First-principles data

ErMo2Al4 (I4/mmm) was studied in DFT-r2SCAN, where its volume equals 17 Å³/atom.